{"formula": "PtCoMnNb", "sg": "Pmmm", "xc": "PBEsol", "ΔEf [eV/atom]": -0.4}